First-principles data

Within r2SCAN+rVV10, Cs3K3CdCl8 in R-3m, no. 166 is found to have an electron mass (in the ab plane) of 0.54 m_e and an electron mass (along c) of 0.56 m_e.
CaLaFeTiO6 in Pc, no. 7 was studied in r2SCAN+U, where its electron mass (along b) equals 2.5 m_e, its electron mass (along c) equals 3.1 m_e and its electron mass (normal to the bc plane) equals 21 m_e.
Within r2SCAN+U, Bi2ZnCrO6 in Cm, no. 8 is found to have an electron mass (along b) of 4.2 m_e and an electron mass (at 4° from the normal to the ab plane) of 6.6 m_e.
MgCuP in Pnma, no. 62 was studied in r2SCAN, where its electron mass (along a) equals 0.27 m_e, its electron mass (along b) equals 0.40 m_e and its electron mass (along c) equals 0.41 m_e.
Ba4SiI4 in C2/m, no. 12 was studied in r2SCAN+rVV10, where its electron mass (along b) equals 0.32 m_e, its electron mass (at 20° from a) equals 0.43 m_e and its electron mass (at 20° from the normal to the ab plane) equals 1.2 m_e.
Within r2SCAN+rVV10, C17H16INO2 in P21, no. 4 is found to have an electron mass (along b) of 1.9 m_e and an electron mass (along a) of 13 m_e.
C3H10CdCl2O2S in Pna21, no. 33 was studied in r2SCAN+rVV10, where its electron mass (along c) equals 0.62 m_e, its electron mass (along a) equals 1.2 m_e and its electron mass (along b) equals 3.4 m_e.
Within r2SCAN+rVV10, TlSr2YCl8 in P2/m, no. 10 is found to have an electron mass (at 10° from [101]) of 4.3 m_e and an electron mass (at 11° from [10−1]) of 8.2 m_e.
Zr2FeNiSb2 in I-42d, no. 122 was studied in r2SCAN, where its electron mass (in the ab plane) equals 0.85 m_e and its electron mass (along c) equals 1.4 m_e.
Within r2SCAN, GeB3 in Imma, no. 74 is found to have an electron mass (along b) of 0.34 m_e, an electron mass (along c) of 0.73 m_e and an electron mass (along a) of 1.6 m_e.
Within r2SCAN, KBaY(BO3)2 in R3m, no. 160 is found to have an electron mass (in the ab plane) of 0.64 m_e and an electron mass (along c) of 0.48 m_e.
Within r2SCAN, FrAgF4 in Immm, no. 71 is found to have an electron mass (along b) of 1.1 m_e.
Within r2SCAN+rVV10, C5H7ClN2O3S in P21/c is found to have an electron mass (along c) of 5.5 m_e and an electron mass (along b) of 9.2 m_e.
Mn2(HPO3)F2 in Pnma, no. 62 was studied in r2SCAN+U, where its electron mass (along a) equals 1.0 m_e, its electron mass (along b) equals 1.1 m_e and its electron mass (along c) equals 3.2 m_e.
Within r2SCAN+rVV10, Ba3ErSb3 in C2/c, no. 15 is found to have an electron mass (normal to the bc plane) of 0.22 m_e, an electron mass (along c) of 0.69 m_e and an electron mass (along b) of 1.5 m_e.
Within r2SCAN, KNa2PtO2 in Pnnm, no. 58 is found to have an electron mass (along a) of 19 m_e, an electron mass (along b) of 20 m_e and an electron mass (along c) of 48 m_e.